Calculated properties

HSE06 ΔSCF on r2SCAN geometries run on bixbyite In2O3 in No. 206, Zn_In–Al_In center, charge -1, on the In site with 6 O at 2.18 Å and the In site with 6 O at 2.13 to 2.23 Å, atom: Al with 6 O at 1.92 to 2.03 Å, part of the defect (remark: such values missed their lab check, which had only other elements) finished: core-level Al 2p binding-energy shift (relative to Al on In's site at charge 0) = -0.52 eV
r2SCAN ΔSCF on HSE06 geometries run on amorphous Al2O3 on cubic bixbyite In2O3(001), Al atom (bonded to 3 O at 1.74 to 1.81 Å and 1 Al at 2.69 Å; 1.5 Å from the defect's centre; 0.9 Å into the amorphous Al2O3 from the interface) at an O vacancy (charge 0; 1.9 Å into the amorphous Al2O3 from the interface) in a stack (remark: atoms' shifts narrowly missed their lab check; one small model of the interface; the frozen core made Al's shifts 12% off in test molecules) finished: core-level Al 2p binding-energy shift (relative to the mean line inside the amorphous Al2O3 without the defect) = -1.97 eV
PBEsol ΔSCF on HSE06 geometries run on Al2O3 on Al0.25Ga0.75N(0001), Al atom (bonded to 1 O at 1.81 Å and 3 N at 1.89 to 1.91 Å; bonded to the added O; 1.7 Å into the Al0.25Ga0.75N from the interface at the N face (000-1) of Al0.25Ga0.75N) at an N dangling bond (backed by two Ga and one Al) with O in place of the N (charge 0; 1.2 Å into the Al0.25Ga0.75N from the interface at the N face (000-1) of Al0.25Ga0.75N) in a stack (remark: atoms' shifts narrowly missed their lab check; one small model of the interface; the glass has partly ordered; the frozen core made Al's shifts 12% off in test molecules) finished: core-level Al 2p binding-energy shift (relative to the mean line inside the Al0.25Ga0.75N without the defect) = 0.39 eV, initial-state part of the Al 2p shift (relative to the mean line inside the Al0.25Ga0.75N without the defect) = 0.24 eV, final-state (screening) part of the Al 2p shift (relative to the mean line inside the Al0.25Ga0.75N without the defect) = 0.15 eV
PBEsol ΔSCF on HSE06 geometries run on GaN(0001)–Al2O3 interface structure, Al atom (bonded to 4 O at 1.73 to 1.82 Å; 4.1 Å from the defect's centre; 4.6 Å into the amorphous Al2O3 from the interface at the Ga face (0001) of GaN) at interstitial H (charge -1; 3.3 Å into the amorphous Al2O3 from the interface at the Ga face (0001) of GaN) in a stack (remark: atoms' shifts narrowly missed their lab check; one small model of the interface; the glass has partly ordered; includes a wider rearrangement of the stack; the frozen core made Al's shifts 12% off in test molecules) finished: core-level Al 2p binding-energy shift (relative to the same atom without the defect) = 0.06 eV, initial-state part of the Al 2p shift (relative to the same atom without the defect) = 0.06 eV, final-state (screening) part of the Al 2p shift (relative to the same atom without the defect) = 0.00 eV
PBEsol ΔSCF on HSE06 geometries run on In0.5Ga0.5As(110)–Al2O3 interface structure, Al atom (bonded to 4 O at 1.79 to 1.89 Å and 1 F at 1.83 Å; bonded to the added F; 1.4 Å into the amorphous Al2O3 from the interface) at a Ga dangling bond (backed by three As) with added F (charge 0; 0.6 Å into the In0.5Ga0.5As from the interface) in a stack (remark: atoms' shifts narrowly missed their lab check; one small model of the interface; the alloy is an ordered stand-in; the frozen core made Al's shifts 12% off in test molecules) finished: core-level Al 2p binding-energy shift (relative to the same atom without the defect) = -0.05 eV, initial-state part of the Al 2p shift (relative to the same atom without the defect) = -0.15 eV, final-state (screening) part of the Al 2p shift (relative to the same atom without the defect) = 0.10 eV
LAK ΔSCF on r2SCAN geometries run on amorphous Al2O3 layer between (110)-oriented tungsten electrodes with an additional 6.2 oxygen atoms per square nanometre, Al atom (bonded to 4 O at 1.83 to 1.92 Å and 1 W at 3.22 Å; 2.0 Å from the defect's centre; 2.8 Å into the amorphous Al2O3 from the electrode's outer plane) at an O vacancy (1.4 Å outside the electrode's outer plane) in a stack (remark: atoms' shifts narrowly missed their lab check; one small model of the interface; the stack has a lower, rebuilt form; the frozen core made Al's shifts 12% off in test molecules) finished: core-level Al 2p binding-energy shift (relative to the same atom without the defect) = -0.69 eV
PBEsol ΔSCF on r2SCAN geometries run on rutile TiO2, F_O–Al_Ti center, charge 0, atom: Al with 5 O at 1.87 to 1.94 Å and 1 F at 1.91 Å, part of the defect (remark: such values missed their lab check, which had only other elements) finished: core-level Al 2p binding-energy shift (relative to Al on Ti's site at charge -1) = 0.21 eV
r2SCAN ΔSCF run on wurtzite AlN in P63mc, Be on Al's site next to a vacancy of N, charge +2, atom: Al with 4 N at 1.82 to 2.22 Å, 2.6 Å from the defect (remark: such values missed their lab check, which had only other elements) finished: core-level Al 2p binding-energy shift (relative to the perfect crystal) = 1.35 eV, initial-state part of the Al 2p shift (relative to the perfect crystal) = 1.33 eV, final-state (screening) part of the Al 2p shift (relative to the perfect crystal) = 0.02 eV